Computed values

We ran HSE06 hybrid DFT on Zn7S2Te5 (R3m) and found that its a is 4.210 Å and its lattice parameter c is 72.09 Å.